Calculated properties

TaPd3(100) slab (space group #59), slab thickness = 11.3 Å
functional: rev-vdW-DF2
near-Fermi-level density of states (DOS, window half-width ≈ 0.2 eV): 0.537 states/eV per atom

Sr2PtPd3Si4 (space group #21), Ni_Pd defect (4-fold site), 1/9 substitution
functional: PET-OMat-S (machine-learned potential)
substitution energy: 0.52 eV

Nb14WZn (space group #123)
functional: r2SCAN+SOC
near-Fermi-level density of states (DOS, window half-width ≈ 0.4 eV): 1.032 states/eV per atom

CaCoSb2 (space group P4/nmm), (100) surface, 8.5 Å film
functional: r2SCAN+rVV10
remark: doubtful: it includes the strain energy of another functional's geometry
surface energy per unit area: 0.84 J/m^2